r2SCAN meta-GGA run on BaTaO3 (P63/mmc) finished: E_form = -3.1 eV atom⁻¹